Calculated properties

formula, space group, case, theory, remark, result, measured
CdTe, "C2, monoclinic", "Bi_Cd (site 2 of 2), (10-10)-oriented, in-plane biaxial strain of -1.5%, 1 of 12 sites doped", r²SCAN+rVV10, doubtful: it includes the strain energy of another functional's geometry, ΔE_sub 1.5 eV, -
VCo2Sn, Fm-3m, -, GGA-PBE, -, lattice parameter along the a axis 6.016 Å; calculated density 8.771 g/cm^3; nearest-neighbor distance averaged over all atoms 2.605 Å; avg. distance from Co to its 8 NNs 2.605 Å, a = 5.98 Å (L2_1)
Ni3Cd2Sn2 (001), "C2/m, monoclinic", slab thickness = 9.8 Å, GGA-PBE, -, "near-Fermi-level density of states (DOS, window half-width ≈ 0.2 eV) 0.710 states/eV per atom", -
Ge2SSe, "P2_1/m, monoclinic", "freestanding sheet, 4 ML", DFT-LDA, -, electron affinity 3.8 eV, -
In4SbAs3, "P-43m, cubic", -, GGA-PBEsol, -, formation energy from the elements -0.1 eV per atom, -
Mn2VPO7, Cm, -, r²SCAN, doubtful: it includes the strain energy of another functional's geometry, enthalpy of mixing ΔH_mix from the C2/m end members Mn2V2O7 and Mn2P2O7 -16.47 meV atom⁻¹, -
CoNiB2 (100), "P2_1/m, monoclinic", slab thickness = 7.4 Å, GGA-PBE, -, "near-Fermi-level density of states (DOS, window half-width ≈ 0.2 eV) 0.706 states/eV per atom", -
NbSiC2, "P3m1, trigonal", "P_C (next to 4 Si), substitution level 1/16", GGA-PBE, -, lattice parameter along the a axis 3.252 Å; c-axis lattice parameter 11.13 Å; average nearest-neighbor distance at the 4-coordinate dopant site 2.220 Å; relative change in mean atomic volume 3.176 %, -
Ge2SiC (11-20), "P3m1, trigonal", slab thickness = 5.3 Å, r²SCAN, doubtful: it includes the strain energy of another functional's geometry, specific surface energy 0.7 J/m^2, -
Ga2AlN3 (11-20), "P3m1, trigonal", slab thickness = 6.3 Å, SevenNet-0+D3(BJ) (machine-learned potential), -, specific surface energy 2.2 J/m^2, -
Cd4S3Se, "Pmm2, orthorhombic", "Al_Cd (next to 4 S), substitution level 1/16", r²SCAN, doubtful, ΔE_sub 0.0 eV, -
In2PAs (110), "I-42d, tetragonal", slab thickness = 4.2 Å, GGA-PBEsol, -, electron affinity 3.7 eV, -
HfTeS2, P21/m, "sheet, 2 layers", RPBE, -, theoretical band gap 0.0 eV, -
BeBr2, Ibam, "neutral Br vacancy, 30-atom cell, Be-rich", rev-vdW-DF2, -, energy of formation 2.1 eV, -
cinnabar (HgS), "P3_221, trigonal", "Al_Hg, 8.33% Al doping", rev-vdW-DF2, -, theoretical E_LUMO − E_HOMO 0.000 eV, -
BiSbSeTe2, "C2/m, monoclinic", "freestanding sheet, 1L nanosheet", PBE+D3, doubtful: it includes the strain energy of another functional's geometry, formation energy from the elements -0.2 eV per atom, -
TaMoN2, "P-3m1, trigonal", -, GGA-PBEsol, -, "near-Fermi-level density of states (DOS, window half-width ≈ 0.4 eV) 0.420 states/eV per atom", -
anatase (TiO2), -, "(110)-oriented surface, slab thickness = 6.7 Å", r²SCAN, doubtful: it includes the strain energy of another functional's geometry, specific surface energy 1.5 J/m^2, "TiO2 (anatase, I41/amd): mean surface energy 0.7 J/m²"
Ta2WNbMo2C3N3, "Cm, monoclinic", -, r²SCAN, -, "near-Fermi-level density of states (DOS, window half-width ≈ 0.4 eV) 0.245 states/eV per atom; enthalpy of mixing ΔH_mix from the P31m end members Ta2WNb3C3N3 and Ta2WMo3C3N3 -19.50 meV atom⁻¹", -
SiGe3S8, C2, -, PET-OMat-S (machine-learned potential), -, formation energy from the elements -0.4 eV per atom, -
β-MnO2, "P4_2/mnm, tetragonal", "F_i^0, Mn-rich limit, 24-atom supercell", r²SCAN+rVV10, doubtful: it includes the strain energy of another functional's geometry, energy of formation 3.4 eV, -
BN, -, "C_N in a sheet, substitution level 1/16", GGA-PBEsol, -, ΔE_sub 4.6 eV, -
CsCNS, Pnma, "(100) surface, 4.1 Å film", GGA-PBEsol, -, ionization potential (IP) 5.9 eV, -
CdO, F-43m, "(110) surface, 10.9 Å film", r²SCAN+D4, -, electron affinity 5.2 eV, -
ScTaMo4, F-43m, "W substituting for Ta, 1 in 4", GGA-PBE, -, "near-Fermi-level density of states (DOS, window half-width ≈ 0.4 eV) 0.574 states/eV per atom", -
Pt2SSe2Te, "P3m1, trigonal", "As_S, substitution level 1/4", PET-OMat-S (machine-learned potential), doubtful: it includes the strain energy of another functional's geometry, ΔE_sub -0.1 eV, -
ScVSi4, "F222, orthorhombic", -, GGA-PBEsol, -, "near-Fermi-level density of states (DOS, window half-width ≈ 0.2 eV) 0.422 states/eV per atom; Hill shear modulus 103.9 GPa; Young's modulus E in the Hill approximation 250.0 GPa; Poisson's ratio (Hill) 0.203; longitudinal wave velocity of the polycrystalline aggregate 8.252 km s⁻¹; isotropic aggregate V_S 5.039 km s⁻¹", -
SrCaSbI (110), "P4/mmm, tetragonal", slab thickness = 16.5 Å, PBE+D4, -, specific surface energy 0.4 J/m^2, -
Ge2SiN4, "Cc, monoclinic", "Si_Ge^0 (site 2 of 2), 28 atoms per supercell, pure elements as reference", r²SCAN+D3(BJ), doubtful: it includes the strain energy of another functional's geometry, energy of formation -2.6 eV, -
CoTe2, Pnnm, "neutral Te vacancy, 24-atom cell, Te-rich", GGA-PBE, doubtful: it includes the strain energy of another functional's geometry, energy of formation 1.0 eV, -
HfFe6Ge6, P6/mmm, "(10-11) surface, 11.3 Å film", SevenNet-0 (machine-learned potential), not the ground state, specific surface energy 1.1 J/m^2, -
WTiO4 (100), "Imm2, orthorhombic", slab thickness = 4.0 Å, r²SCAN, doubtful: it includes the strain energy of another functional's geometry, specific surface energy 0.6 J/m^2, -